With PBE, we obtain for NbZrSr2O6 (P4/mmm) a V/N of 14.0 Å^3/atom.
With r2SCAN+D3(BJ), we obtain for 2H-SnS2 (P-3m1) a V/N of 23.0 Å^3/atom.
Calculations on MnSrO3 (I4/mcm) with RPBE yield a magnetic moment per atom of 0.00 μB/atom.
Calculations on TaNb4VN6 (P4/mmm) (at 5 GPa) with PBEsol yield a V/N of 10.1 Å^3/atom.